Crystal & System & Theory & Remark & Result \\
\hline
an isolated pair of neutral F and Zr atoms & lowest electronic state found, relative to the separate atoms & scalar-relativistic CCSD(T) & not checked against measurements & potential energy of interaction with the atoms 0.7 Å apart 239.9 eV; potential energy of interaction with the atoms 0.8 Å apart 136.1 eV; potential energy of interaction with the atoms 0.9 Å apart 78.69 eV; potential energy of interaction with the atoms 1 Å apart 46.11 eV; potential energy of interaction with the atoms 1.1 Å apart 26.29 eV; potential energy of interaction with the atoms 1.2 Å apart 13.72 eV \\
isolated neutral Sn–Os atom pair & lowest-energy electronic solution found, vs. two non-interacting atoms & scalar-relativistic LDA & not checked against measurements & potential energy of interaction with the atoms 0.9 Å apart 458.3 eV; potential energy of interaction with the atoms 1 Å apart 288.0 eV \\
isolated neutral He–Xe atom pair & lowest-energy electronic solution found, vs. two non-interacting atoms & scalar-relativistic LDA & the same calculation in r2SCAN missed its lab check on noble gases' repulsion below 80 eV & potential energy of interaction with the atoms 0.8 Å apart 68.68 eV; potential energy of interaction with the atoms 0.9 Å apart 46.03 eV; potential energy of interaction with the atoms 1 Å apart 32.14 eV; potential energy of interaction with the atoms 1.1 Å apart 23.24 eV; potential energy of interaction with the atoms 1.2 Å apart 17.14 eV; potential energy of interaction with the atoms 1.3 Å apart 12.72 eV \\
isolated neutral Al–K atom pair & lowest-energy electronic solution found, vs. two non-interacting atoms & scalar-relativistic r²SCAN & not checked against measurements & potential energy of interaction with the atoms 1.5 Å apart 12.07 eV; potential energy of interaction with the atoms 1.6 Å apart 8.603 eV; potential energy of interaction with the atoms 1.8 Å apart 4.510 eV; potential energy of interaction with the atoms 2 Å apart 2.335 eV; potential energy of interaction with the atoms 2.2 Å apart 1.074 eV; potential energy of interaction with the atoms 2.4 Å apart 0.328 eV \\